Formula  Symmetry  Case  Functional  Remark  Formation energy [eV]
NbGaF₆  No. 149  neutral Ga self-interstitial, 24-atom supercell, referenced to the pure elements  PBEsol  -  1.3
rock-salt ScP  Fm-3m  neutral P vacancy, 32-atom cell, P-rich  LDA  -  3.1
Ag₃Cu₂Al₃  No. 156  neutral vacancy on the Cu sublattice (next to 3 Al and 9 Cu), 32-atom supercell, referenced to the pure elements  LDA  doubtful: it includes the strain energy of another functional's geometry  1.2
VPt₁₄Ni  No. 123  neutral vacancy on the Pt sublattice (site 4 of 5), 32-atom supercell, referenced to the pure elements  r2SCAN  doubtful  1.0